First-principles data

According to an optimally tuned hybrid (PBE-based, with a spin-orbit correction), Rb5LaO4 (rubidium lanthanum oxide) [Pmmn] has a min. direct gap minus E_g (optimally tuned hybrid DFT) of 0.00 eV.